First-principles data

crystal  symmetry  system  method  remark  result  experimental value
Ti2MoNiSi4  Pm  -  DFT-PBEsol  -  shortest bond length from Ti to its first coordination sphere 2.502 angstrom; first-shell Ti bond distance (max.) 2.795 angstrom  -
γ-CuBr  F-43m  +2% uniaxial strain along [111], other dimensions held  PET-OMAD-S (machine-learned potential)  -  softest optical mode frequency at q = 0 (negative if unstable) 131.9 cm^-1  -
Cu3PAs  P-6m2  at 8 GPa  DFT-PBE  -  V/N 16.5 Å³ per atom  -
monoclinic ordered In0.25Ga0.375Al0.375N  Pm  -  PBE0@PBE  -  computed smallest valence-to-conduction band gap at the same k-point 2.880 eV  -
rock-salt AgCl  Fm-3m  +2% biaxial strain in the (001) plane, other dimensions held  HSE06@PBE  -  computed smallest valence-to-conduction band gap at the same k-point 4.560 eV  unstrained AgCl (Fm-3m): smallest direct gap = 5.15 eV (single crystal, direct transition at zone centre)
triclinic ordered LiGaSi0.5Ge1.5O6  P1  -  MACE-MPA-0 (machine-learned potential)  without LO-TO splitting  highest Γ-point phonon frequency 961 cm^-1  -
SnGeO4  Cmmm  +3% uniaxial strain along [001], other dimensions held  PET-MAD-S 1.6 (machine-learned potential)  -  strain energy per atom 12.90 meV per atom; uniaxial stress (tension positive) 12.44 GPa  -
orthorhombic Pd3Nb2Se8  Pbam  -2% (001) biaxial strain  DFT-r2SCAN  -  mh* (harmonic average over directions) 0.686 m_0; strain energy per atom 3.632 meV per atom; mean in-plane stress σ∥ (positive = tensile) -1.205 GPa  -